DFT results

At the r2SCAN+rVV10 level, a surface Ti atom (bonded to 5 N, and to C of the adsorbate; 0.1 Å below the adsorbate-free surface's top heavy atom; one of 2 alike) beside intact adsorbed CF on clean (100)-oriented TiN surface (coverage = 0.86/nm2) (remark: at best metastable, as a reacted form is lower) shows a shortest bond length Ti-N of 2.04 Å, a longest bond length Ti-N of 2.21 Å and a bond length Ti-C (to the adsorbate) of 2.18 Å. At the r2SCAN+rVV10 level, a Ti atom (in C4H12N2Ti; bonded to 2 N, and to 2 Mo of the surface) of the adsorbed product of the step Ti(NMe2)3* → Ti(NMe2)2* + NMe2* (earlier: Ti(NMe2)4 dissociates at its bond to NMe2) on clean Mo(110) (coverage = 0.89/nm2) (remark: the product may have lower forms) shows a shortest bond length Ti-N of 1.92 Å, a longest bond length Ti-N of 2.05 Å, a shortest bond length Ti-Mo (to the surface) of 2.65 Å, a longest bond length Ti-Mo (to the surface) of 2.69 Å and a height above the adsorbate-free surface's top heavy atom of 2.2 Å.